Calculated properties

Within DFT-LDA, Li$_2$BaSrBi$_2$ (space group C2/m, no. 12) is found to have a volume of 29.1 Å³ per atom.

Lu$_2$AuCu (space group Pmc2$_1$, no. 26) was studied in HSE, where its volume equals 21.9 Å³ per atom.